Relaxed structures from a DFT study of the etch step *Zr + *OH + HCl(g) + H2O(g) → *Zr-Cl + H2O(g) + H2O(g) (HCl turning OH into H2O, with H2O as the proton's relay) on hydroxylated monoclinic ZrO2(-111), with 2.3 terminal OH, 2.3 bridging OH and 2.3 H2O per nm²

They can include metastable forms, forms that only their symmetry keeps from distorting, and reference structures, such as a clean host or a free molecule. Many lattices were held, and may come from another functional. Learned potentials proposed many of the starting structures, and made any amorphous part.

A slab (1 Cl, 27 H, 85 O and 36 Zr atoms), relaxed in r2SCAN+rVV10 with the first 54 atoms held:
149
Lattice="11.9703 0 0 -4.9808 11.1149 0 0 0 27.5" pbc="T T F"
H 5.86 0.413 6.001
H 0.212 4.119 6
H 6.529 7.819 6
H 2.756 1.686 6.136
H 9.077 5.382 6.142
H 3.428 9.094 6.138
O 3.111 2.58 6.241
H 2.304 3.185 6.204
O -2.541 6.278 6.242
H 8.622 6.88 6.203
O 3.781 9.988 6.242
H 2.974 10.592 6.203
O 6.649 0.411 6.551
O 0.999 4.117 6.552
O 7.317 7.815 6.551
H 7.423 2.475 6.791
H 1.771 6.178 6.792
H -3.879 9.885 6.791
O 7.936 3.178 7.227
O 2.284 6.882 7.227
O -3.366 10.587 7.227
O 10.723 0.509 7.805
O 5.073 4.215 7.805
O -0.578 7.92 7.805
O 4.259 0.51 7.94
O -1.391 4.214 7.941
O 4.928 7.92 7.941
Zr 9.599 2.321 8.351
Zr 3.822 2.596 8.441
Zr 3.948 6.026 8.35
Zr -1.828 6.301 8.441
Zr -1.702 9.731 8.35
Zr 4.492 10.006 8.441
O 8.315 0.715 8.514
O 2.665 4.42 8.515
O -2.986 8.125 8.513
Zr 6.312 0.16 8.611
O 1.773 2 8.565
Zr 0.662 3.865 8.612
O 8.094 5.705 8.568
Zr 6.982 7.569 8.611
O 2.442 9.41 8.565
Zr 0.514 0.441 8.912
Zr 6.833 4.146 8.912
Zr 1.183 7.851 8.911
O 5.869 2.146 9.228
O 0.219 5.851 9.228
O 6.539 9.556 9.228
O -0.573 2.288 9.497
O 5.747 5.994 9.497
O 0.096 9.698 9.497
O 8.567 3.174 9.825
O 2.917 6.88 9.825
O -2.733 10.584 9.825
O 3.772 2.901 10.486
O -1.875 6.601 10.491
O 4.445 10.303 10.498
O 6.678 0.193 10.877
O 1.025 3.905 10.876
O 7.344 7.627 10.888
O 0.221 0.325 11.049
O 0.891 7.745 11.049
O 6.537 4.046 11.054
Zr 5.523 2.049 11.393
Zr -0.127 5.744 11.396
Zr 6.18 9.453 11.394
O 4.249 0.454 11.632
O -1.401 4.16 11.647
O 4.913 7.869 11.645
Zr -0.259 2.343 11.656
Zr 6.058 6.068 11.71
Zr 0.413 9.752 11.659
O 9.738 1.729 11.841
Zr 8.584 3.561 11.841
O -1.572 9.146 11.843
Zr -2.701 10.975 11.835
O 4.093 5.443 11.872
Zr 2.943 7.263 11.859
Zr 8.465 0.151 12.079
Zr 2.821 3.85 12.072
Zr -2.825 7.549 12.068
O 1.786 1.855 12.429
O 8.108 5.575 12.428
O 2.455 9.27 12.447
O 7.311 1.999 12.593
O 1.666 5.707 12.607
O -3.999 9.409 12.65
O 4.543 2.964 12.971
O -1.083 6.694 12.978
O 5.25 10.388 13.007
O -0.247 2.692 13.685
O 6.094 6.483 13.744
O 0.406 10.111 13.691
O 8.926 3.617 13.986
O -2.378 11.024 13.981
O 3.282 7.34 14.05
O 8.108 0.069 14.216
O 2.434 3.726 14.22
O -3.157 7.465 14.23
Zr 1.512 1.758 14.573
Zr 7.816 5.457 14.569
Zr 2.172 9.169 14.583
O 6.553 3.868 14.816
Zr -3.648 9.438 14.788
O 0.263 0.18 14.928
Zr 7.668 2.039 14.858
O 0.018 5.171 14.949
Zr 2.039 5.728 14.852
O 0.906 7.602 14.895
O 5.673 1.454 14.986
Zr 4.511 3.307 15.014
Zr -1.122 6.992 15.025
Zr 5.185 10.743 15.032
Zr -1.272 3.592 15.15
O 6.39 8.903 15.202
Zr -0.603 11.007 15.167
Zr 5.03 7.297 15.347
O 4.075 5.323 15.423
O 9.721 1.691 15.533
O -1.637 9.113 15.606
O 3.94 9.188 15.644
O 3.252 1.678 15.691
O -2.379 5.394 15.69
O 6.792 6.297 16.216
O 0.379 2.702 16.281
O 1.049 10.11 16.281
H 0.904 3.385 16.735
H 1.572 10.78 16.752
O 7.357 1.914 16.932
O 1.699 5.511 16.905
H 7.163 6.505 17.085
H 11.137 0.893 17.192
O 5.187 3.36 17.209
H 0.424 6.408 17.233
O -0.389 7.029 17.219
H -2.683 9.276 17.18
O -3.648 9.435 17.156
H 6.047 2.836 17.27
H -0.004 7.915 17.306
O 5.875 11.08 17.285
H 5.403 4.288 17.384
H 6.703 10.595 17.436
H 8.149 1.895 17.478
H 2.475 5.681 17.458
H 7.898 8.735 17.723
Cl 4.382 7.192 17.899
H 6.241 7.506 18.623
O 7.232 7.564 18.669
H 7.491 7.406 19.581

A slab (1 Cl, 27 H, 85 O and 36 Zr atoms), relaxed in r2SCAN+rVV10 with the first 54 atoms held:
149
Lattice="11.9703 0 0 -4.9808 11.1149 0 0 0 27.5" pbc="T T F"
H 5.86 0.413 6.001
H 0.212 4.119 6
H 6.529 7.819 6
H 2.756 1.686 6.136
H 9.077 5.382 6.142
H 3.428 9.094 6.138
O 3.111 2.58 6.241
H 2.304 3.185 6.204
O -2.541 6.278 6.242
H 8.622 6.88 6.203
O 3.781 9.988 6.242
H 2.974 10.592 6.203
O 6.649 0.411 6.551
O 0.999 4.117 6.552
O 7.317 7.815 6.551
H 7.423 2.475 6.791
H 1.771 6.178 6.792
H -3.879 9.885 6.791
O 7.936 3.178 7.227
O 2.284 6.882 7.227
O -3.366 10.587 7.227
O 10.723 0.509 7.805
O 5.073 4.215 7.805
O -0.578 7.92 7.805
O 4.259 0.51 7.94
O -1.391 4.214 7.941
O 4.928 7.92 7.941
Zr 9.599 2.321 8.351
Zr 3.822 2.596 8.441
Zr 3.948 6.026 8.35
Zr -1.828 6.301 8.441
Zr -1.702 9.731 8.35
Zr 4.492 10.006 8.441
O 8.315 0.715 8.514
O 2.665 4.42 8.515
O -2.986 8.125 8.513
Zr 6.312 0.16 8.611
O 1.773 2 8.565
Zr 0.662 3.865 8.612
O 8.094 5.705 8.568
Zr 6.982 7.569 8.611
O 2.442 9.41 8.565
Zr 0.514 0.441 8.912
Zr 6.833 4.146 8.912
Zr 1.183 7.851 8.911
O 5.869 2.146 9.228
O 0.219 5.851 9.228
O 6.539 9.556 9.228
O -0.573 2.288 9.497
O 5.747 5.994 9.497
O 0.096 9.698 9.497
O 8.567 3.174 9.825
O 2.917 6.88 9.825
O -2.733 10.584 9.825
O 3.78 2.92 10.49
O -1.863 6.629 10.496
O 4.45 10.322 10.484
O 6.678 0.207 10.868
O 1.034 3.916 10.883
O 7.352 7.618 10.883
O 0.219 0.336 11.047
O 6.537 4.048 11.054
O 0.89 7.744 11.052
Zr 5.523 2.046 11.39
Zr -0.132 5.752 11.399
Zr 6.197 9.454 11.386
O 4.242 0.451 11.59
O -1.406 4.161 11.593
O 4.913 7.868 11.614
Zr -0.26 2.358 11.662
Zr 6.062 6.066 11.699
Zr 0.411 9.763 11.656
Zr 8.587 3.574 11.838
Zr 2.947 7.273 11.845
Zr -2.707 10.973 11.841
O 9.749 1.743 11.876
O 4.094 5.439 11.891
O -1.547 9.142 11.892
Zr 8.463 0.161 12.062
Zr 2.821 3.848 12.081
Zr -2.83 7.557 12.086
O 1.779 1.863 12.429
O 8.12 5.583 12.427
O 2.453 9.284 12.422
O 7.313 2.012 12.594
O 1.669 5.712 12.632
O -3.983 9.415 12.615
O 4.519 2.898 12.993
O -1.102 6.621 13.01
O 5.216 10.368 12.966
O -0.204 2.827 13.693
O 6.116 6.503 13.714
O 0.462 10.241 13.681
O 8.965 3.652 13.984
O 3.308 7.375 14.013
O -2.343 11.061 13.994
O 8.11 0.09 14.211
O 2.442 3.751 14.246
O -3.166 7.484 14.251
Zr 1.53 1.768 14.561
Zr 7.835 5.474 14.561
Zr 2.184 9.2 14.554
O 6.536 3.914 14.658
O 0.902 7.618 14.731
O 0.243 0.21 14.766
Zr 7.705 2.089 14.844
Zr 2.058 5.778 14.822
Zr -3.603 9.473 14.852
Zr 4.538 3.329 15.019
Zr -1.107 7.035 15.045
Zr 5.198 10.751 14.973
O 6.377 8.902 15.082
O 5.747 1.489 15.185
Zr -1.265 3.604 15.191
O 0.113 5.181 15.226
Zr -0.574 11.027 15.186
Zr 5.048 7.357 15.258
O 4.075 5.344 15.407
O 9.762 1.664 15.464
O -1.57 9.124 15.524
O 3.928 9.201 15.647
O 3.268 1.707 15.71
O -2.354 5.428 15.672
O 0.338 2.55 16.315
O 6.737 6.287 16.28
O 1.03 9.998 16.289
O 7.701 2.758 16.823
H 0.879 3.081 16.909
H 7.265 6.846 16.865
H 1.61 10.448 16.922
H 5.63 4.593 17.035
O 2.043 6.33 16.964
O -3.884 9.593 16.95
H 11.302 0.745 17.149
O 5.361 3.663 17.144
H 6.28 3.202 17.171
H 0.574 6.901 17.219
O -0.341 7.332 17.187
H -0.141 8.284 17.166
H 6.871 10.342 17.243
O 5.999 10.939 17.196
H 3.45 7.03 17.396
H 8.183 2.223 17.466
H 2.196 5.563 17.529
O 4.429 7.286 17.47
H -3.118 9.619 17.53
H 4.853 6.544 17.915
H 4.639 10.91 18.028
Cl 3.422 11.084 18.585

A slab (1 Cl, 27 H, 85 O and 36 Zr atoms), relaxed in r2SCAN+rVV10 with the first 54 atoms held:
149
Lattice="11.9703 0 0 -4.9808 11.1149 0 0 0 27.5" pbc="T T F"
H 5.86 0.413 6.001
H 0.212 4.119 6
H 6.529 7.819 6
H 2.756 1.686 6.136
H 9.077 5.382 6.142
H 3.428 9.094 6.138
O 3.111 2.58 6.241
H 2.304 3.185 6.204
O -2.541 6.278 6.242
H 8.622 6.88 6.203
O 3.781 9.988 6.242
H 2.974 10.592 6.203
O 6.649 0.411 6.551
O 0.999 4.117 6.552
O 7.317 7.815 6.551
H 7.423 2.475 6.791
H 1.771 6.178 6.792
H -3.879 9.885 6.791
O 7.936 3.178 7.227
O 2.284 6.882 7.227
O -3.366 10.587 7.227
O 10.723 0.509 7.805
O 5.073 4.215 7.805
O -0.578 7.92 7.805
O 4.259 0.51 7.94
O -1.391 4.214 7.941
O 4.928 7.92 7.941
Zr 9.599 2.321 8.351
Zr 3.822 2.596 8.441
Zr 3.948 6.026 8.35
Zr -1.828 6.301 8.441
Zr -1.702 9.731 8.35
Zr 4.492 10.006 8.441
O 8.315 0.715 8.514
O 2.665 4.42 8.515
O -2.986 8.125 8.513
Zr 6.312 0.16 8.611
O 1.773 2 8.565
Zr 0.662 3.865 8.612
O 8.094 5.705 8.568
Zr 6.982 7.569 8.611
O 2.442 9.41 8.565
Zr 0.514 0.441 8.912
Zr 6.833 4.146 8.912
Zr 1.183 7.851 8.911
O 5.869 2.146 9.228
O 0.219 5.851 9.228
O 6.539 9.556 9.228
O -0.573 2.288 9.497
O 5.747 5.994 9.497
O 0.096 9.698 9.497
O 8.567 3.174 9.825
O 2.917 6.88 9.825
O -2.733 10.584 9.825
O 3.769 2.882 10.49
O -1.882 6.601 10.497
O 4.446 10.301 10.494
O 6.673 0.202 10.879
O 1.018 3.899 10.876
O 7.347 7.61 10.884
O 0.223 0.331 11.049
O 6.544 4.036 11.049
O 0.886 7.744 11.049
Zr 5.52 2.04 11.394
Zr -0.141 5.752 11.403
Zr 6.193 9.453 11.403
O 4.252 0.457 11.67
Zr -0.259 2.339 11.66
O -1.403 4.159 11.665
Zr 6.066 6.05 11.658
O 4.923 7.866 11.662
Zr 0.41 9.756 11.678
O 9.731 1.732 11.832
Zr 8.59 3.553 11.846
O 4.085 5.438 11.823
Zr 2.938 7.258 11.837
O -1.565 9.146 11.844
Zr -2.707 10.964 11.856
Zr 8.47 0.143 12.075
Zr 2.813 3.858 12.061
Zr -2.829 7.56 12.091
O 2.463 9.268 12.426
O 1.783 1.854 12.451
O 8.111 5.561 12.452
O 7.305 1.992 12.626
O 1.657 5.703 12.6
O -3.982 9.412 12.624
O 4.573 3.02 12.97
O -1.086 6.706 12.991
O 5.242 10.411 12.986
O -0.274 2.669 13.697
O 6.069 6.384 13.691
O 0.416 10.083 13.715
O 8.898 3.589 14
O 3.267 7.296 13.99
O -2.367 11.032 14.046
O 8.12 0.035 14.232
O 2.458 3.754 14.205
O -3.185 7.448 14.253
Zr 1.488 1.755 14.59
Zr 7.824 5.446 14.588
Zr 2.179 9.131 14.561
O 0.245 0.184 14.944
O 5.64 1.468 14.942
Zr 7.651 2.006 14.86
O 0.002 5.152 14.944
Zr 2.009 5.719 14.858
O 0.917 7.562 14.932
Zr -3.616 9.434 14.891
Zr 4.503 3.32 14.993
O 6.57 3.877 14.964
O 6.345 8.872 14.955
Zr 5.187 10.703 15.034
Zr -1.131 6.997 15.05
Zr -1.288 3.568 15.173
Zr 5.053 7.285 15.159
Zr -0.585 10.973 15.247
O 9.669 1.675 15.596
O 4.063 5.379 15.55
O -1.568 9.068 15.569
O 3.234 1.763 15.71
O -2.401 5.368 15.686
O 3.948 9.086 15.676
O 1.19 10.055 16.216
O 0.39 2.73 16.277
O 6.71 6.418 16.28
H 0.902 3.457 16.686
H 7.227 7.118 16.721
H 1.752 10.704 16.668
O 1.668 5.367 16.914
O -3.975 9.19 16.944
O 7.202 1.676 16.973
O -0.5 6.815 17.244
O 5.877 10.694 17.242
H 6.061 2.871 17.26
O 5.208 3.4 17.253
H 5.477 4.332 17.29
H 0.362 6.295 17.283
H 6.696 10.095 17.277
H 11.202 0.476 17.367
H 4.04 1.371 17.471
H 7.988 1.678 17.532
H 2.465 5.376 17.455
H -3.211 9.19 17.536
O 4.607 0.579 17.559
H 5.535 0.917 17.579
H -0.361 7.665 17.687
H -0.829 10.391 18.576
Cl -1.275 9.334 19.221

A slab (1 Cl, 27 H, 85 O and 36 Zr atoms), relaxed in r2SCAN+rVV10 with the first 54 atoms held:
149
Lattice="11.9703 0 0 -4.9808 11.1149 0 0 0 27.5" pbc="T T F"
H 5.86 0.413 6.001
H 0.212 4.119 6
H 6.529 7.819 6
H 2.756 1.686 6.136
H 9.077 5.382 6.142
H 3.428 9.094 6.138
O 3.111 2.58 6.241
H 2.304 3.185 6.204
O -2.541 6.278 6.242
H 8.622 6.88 6.203
O 3.781 9.988 6.242
H 2.974 10.592 6.203
O 6.649 0.411 6.551
O 0.999 4.117 6.552
O 7.317 7.815 6.551
H 7.423 2.475 6.791
H 1.771 6.178 6.792
H -3.879 9.885 6.791
O 7.936 3.178 7.227
O 2.284 6.882 7.227
O -3.366 10.587 7.227
O 10.723 0.509 7.805
O 5.073 4.215 7.805
O -0.578 7.92 7.805
O 4.259 0.51 7.94
O -1.391 4.214 7.941
O 4.928 7.92 7.941
Zr 9.599 2.321 8.351
Zr 3.822 2.596 8.441
Zr 3.948 6.026 8.35
Zr -1.828 6.301 8.441
Zr -1.702 9.731 8.35
Zr 4.492 10.006 8.441
O 8.315 0.715 8.514
O 2.665 4.42 8.515
O -2.986 8.125 8.513
Zr 6.312 0.16 8.611
O 1.773 2 8.565
Zr 0.662 3.865 8.612
O 8.094 5.705 8.568
Zr 6.982 7.569 8.611
O 2.442 9.41 8.565
Zr 0.514 0.441 8.912
Zr 6.833 4.146 8.912
Zr 1.183 7.851 8.911
O 5.869 2.146 9.228
O 0.219 5.851 9.228
O 6.539 9.556 9.228
O -0.573 2.288 9.497
O 5.747 5.994 9.497
O 0.096 9.698 9.497
O 8.567 3.174 9.825
O 2.917 6.88 9.825
O -2.733 10.584 9.825
O 3.779 2.914 10.493
O -1.862 6.624 10.492
O 4.447 10.322 10.487
O 6.679 0.208 10.873
O 1.034 3.91 10.879
O 7.35 7.621 10.881
O 0.218 0.338 11.045
O 6.538 4.044 11.058
O 0.89 7.744 11.051
Zr 5.525 2.046 11.392
Zr -0.121 5.744 11.387
Zr 6.19 9.455 11.387
O 4.246 0.449 11.6
O -1.403 4.162 11.602
O 4.913 7.867 11.619
Zr -0.261 2.355 11.665
Zr 6.062 6.064 11.704
Zr 0.413 9.76 11.656
Zr 8.588 3.574 11.842
Zr 2.947 7.265 11.848
Zr -2.707 10.977 11.838
O 9.746 1.742 11.876
O 4.095 5.434 11.886
O -1.55 9.142 11.888
Zr 8.463 0.16 12.071
Zr 2.82 3.846 12.085
Zr -2.837 7.56 12.07
O 1.774 1.862 12.432
O 8.124 5.58 12.425
O 2.457 9.28 12.425
O 7.315 2.012 12.61
O 1.666 5.709 12.618
O -3.987 9.424 12.612
O 4.522 2.892 12.996
O -1.096 6.63 12.995
O 5.219 10.377 12.97
O -0.215 2.81 13.697
O 6.122 6.495 13.71
O 0.464 10.208 13.685
O 8.962 3.656 13.996
O 3.299 7.38 14.017
O -2.35 11.064 13.99
O 8.114 0.075 14.227
O 2.437 3.733 14.249
O -3.158 7.487 14.223
Zr 1.532 1.773 14.573
Zr 7.83 5.485 14.573
Zr 2.2 9.181 14.559
O 6.537 3.907 14.716
O 0.243 0.216 14.806
Zr 2.074 5.76 14.847
O 0.892 7.623 14.778
Zr -3.616 9.47 14.836
Zr 7.708 2.086 14.859
Zr 4.549 3.334 15.016
Zr -1.099 7.026 14.991
Zr 5.196 10.742 14.983
O 6.367 8.91 15.059
O 5.763 1.445 15.173
Zr -1.263 3.607 15.192
O 0.095 5.194 15.194
Zr -0.583 11.014 15.168
O 4.129 5.327 15.304
Zr 5.051 7.338 15.282
O 9.752 1.666 15.493
O -1.596 9.128 15.522
O 3.275 1.691 15.73
O -2.344 5.454 15.685
O 3.931 9.185 15.682
O 6.827 6.39 16.238
O 0.36 2.599 16.317
O 0.988 9.938 16.329
O 7.671 2.803 16.837
H 0.9 3.202 16.844
H 7.321 6.997 16.803
O 2.191 6.127 16.893
H 1.581 10.397 16.944
H 0.144 8.379 17.018
O -3.926 9.526 16.96
H 11.287 0.708 17.179
H 6.266 3.19 17.177
O 5.25 3.423 17.216
O -0.265 7.507 17.248
H 6.849 10.292 17.241
O 5.979 10.905 17.215
H 1.389 6.483 17.299
H 3.519 6.662 17.375
O 4.499 6.984 17.443
H 8.149 2.277 17.49
H -3.155 9.694 17.509
H 4.838 2.722 17.733
H 4.999 6.179 17.65
H -0.954 7.701 17.893
H 4.617 10.898 18.023
Cl 3.397 11.096 18.577

A slab (1 Cl, 23 H, 83 O and 36 Zr atoms), relaxed in r2SCAN+rVV10 with the first 54 atoms held:
143
Lattice="11.9703 0 0 -4.9808 11.1149 0 0 0 27.5" pbc="T T F"
H 5.86 0.413 6.001
H 0.212 4.119 6
H 6.529 7.819 6
H 2.756 1.686 6.136
H 9.077 5.382 6.142
H 3.428 9.094 6.138
O 3.111 2.58 6.241
H 2.304 3.185 6.204
O -2.541 6.278 6.242
H 8.622 6.88 6.203
O 3.781 9.988 6.242
H 2.974 10.592 6.203
O 6.649 0.411 6.551
O 0.999 4.117 6.552
O 7.317 7.815 6.551
H 7.423 2.475 6.791
H 1.771 6.178 6.792
H -3.879 9.885 6.791
O 7.936 3.178 7.227
O 2.284 6.882 7.227
O -3.366 10.587 7.227
O 10.723 0.509 7.805
O 5.073 4.215 7.805
O -0.578 7.92 7.805
O 4.259 0.51 7.94
O -1.391 4.214 7.941
O 4.928 7.92 7.941
Zr 9.599 2.321 8.351
Zr 3.822 2.596 8.441
Zr 3.948 6.026 8.35
Zr -1.828 6.301 8.441
Zr -1.702 9.731 8.35
Zr 4.492 10.006 8.441
O 8.315 0.715 8.514
O 2.665 4.42 8.515
O -2.986 8.125 8.513
Zr 6.312 0.16 8.611
O 1.773 2 8.565
Zr 0.662 3.865 8.612
O 8.094 5.705 8.568
Zr 6.982 7.569 8.611
O 2.442 9.41 8.565
Zr 0.514 0.441 8.912
Zr 6.833 4.146 8.912
Zr 1.183 7.851 8.911
O 5.869 2.146 9.228
O 0.219 5.851 9.228
O 6.539 9.556 9.228
O -0.573 2.288 9.497
O 5.747 5.994 9.497
O 0.096 9.698 9.497
O 8.567 3.174 9.825
O 2.917 6.88 9.825
O -2.733 10.584 9.825
O 3.771 2.904 10.487
O -1.874 6.591 10.486
O 4.444 10.3 10.505
O 6.68 0.193 10.882
O 1.024 3.903 10.874
O 7.341 7.63 10.891
O 0.224 0.329 11.048
O 6.533 4.042 11.053
O 0.889 7.744 11.05
Zr 5.526 2.053 11.394
Zr -0.122 5.739 11.396
Zr 6.17 9.455 11.393
O 4.25 0.457 11.617
Zr -0.259 2.345 11.661
O -1.398 4.156 11.656
Zr 6.058 6.066 11.711
O 4.91 7.87 11.653
Zr 0.408 9.753 11.661
O 9.738 1.724 11.839
Zr 8.586 3.554 11.843
O -1.578 9.15 11.846
Zr -2.694 10.998 11.824
O 4.093 5.442 11.874
Zr 2.939 7.258 11.863
Zr 8.466 0.152 12.092
Zr 2.819 3.849 12.078
Zr -2.815 7.536 12.054
O 1.778 1.87 12.437
O 8.108 5.564 12.418
O 2.448 9.271 12.45
O 7.312 1.996 12.594
O 1.663 5.7 12.604
O -3.995 9.42 12.641
O 4.54 2.962 12.975
O -1.082 6.685 12.973
O 5.276 10.395 13.029
O -0.256 2.667 13.701
O 6.102 6.48 13.743
O 0.376 10.113 13.695
O 8.928 3.607 13.992
O 3.264 7.321 14.044
O -2.391 11.059 13.963
O 8.103 0.067 14.219
O 2.442 3.738 14.236
O -3.159 7.442 14.203
Zr 1.507 1.767 14.603
Zr 7.824 5.443 14.565
Zr 2.156 9.167 14.574
Zr -3.642 9.443 14.71
O 6.551 3.859 14.806
Zr 7.666 2.029 14.863
Zr 2.033 5.742 14.862
O 0.875 7.616 14.869
O 5.661 1.448 14.993
Zr 4.514 3.31 15.023
O 0.014 5.183 14.966
Zr -1.144 6.991 15.03
O 0.286 0.174 15.098
Zr 5.2 10.752 15.065
Zr -1.266 3.582 15.174
Zr -0.627 11.005 15.183
Zr 5.042 7.291 15.346
O 6.452 8.889 15.263
O 9.732 1.677 15.532
O 4.077 5.339 15.467
O -1.772 9.142 15.628
O 3.947 9.165 15.578
O 3.253 1.685 15.704
O -2.381 5.382 15.689
O 6.789 6.251 16.221
O 0.424 2.765 16.271
O 1.029 10.097 16.277
H 0.942 3.45 16.727
H 1.544 10.766 16.759
O 7.369 1.891 16.929
O 1.726 5.665 16.923
H 7.081 6.545 17.088
O 5.217 3.361 17.206
H 0.425 6.512 17.235
O -0.439 7.057 17.205
H 6.062 2.814 17.272
H 5.47 4.283 17.362
H -0.167 7.973 17.36
O 5.271 10.584 17.392
H 8.167 1.837 17.464
H 2.505 5.825 17.473
H 5.108 9.652 17.668
Cl 4.677 7.467 17.915
H 6.027 10.918 17.887
